First-principles data

At the DFT (r2SCAN) level, one impact of a neutral 25 eV Ar atom on α-quartz SiO2(0001) with 9.7 geminal silanols per nm² (incident along the normal, on a line that passes 1.53 Å from O at the top and 1.77 Å from H 0.1 Å below the top, slab at 0 K, at the moment of the greatest force on the projectile) (remark: not checked against measurements; one trajectory, not a mean) shows a potential energy with respect to the substrate at rest and the projectile at infinite separation of 10.15 eV.
At the HSE06 on r2SCAN geometries level, one impact of a neutral 25 eV Ar atom on hydroxylated alpha-Al2O3(0001) (15.3 bridging OH/nm²) (θi = 0°, aimed at a spot 0.1 Å from the highest-lying Al atom, trajectory line 1.63 Å from H lying 0.8 Å above the top and 1.67 Å from H lying 0.8 Å above the top, T = 0 K, evaluated at the force maximum on the projectile) (remark: not checked against measurements; one trajectory, not a mean) shows a potential energy with respect to the substrate at rest and the projectile at infinite separation of 14.30 eV.
At the r2SCAN+rVV10 on r2SCAN geometries level, one impact of a neutral 50 eV Ar atom on rearranged form of bare β-Si3N4(0001) (incident at 30° from the normal, on a line that passes 0.99 Å from N 1.7 Å below the top and 1.98 Å from Si 1.9 Å below the top, slab at 0 K, at the moment of the greatest force on the projectile) (remark: not checked against measurements; one trajectory, not a mean) shows a potential energy with respect to the substrate at rest and the projectile at infinite separation of 21.44 eV.